Calculated properties

CdAs2 in I4_122, No. 98 by r2SCAN+rVV10 => elastic compliance sum S11 + S12 at 0 K 14.9 1/TPa, elastic compliance S13 at 0 K -5.73 1/TPa, elastic compliance S33 at 0 K 14.9 1/TPa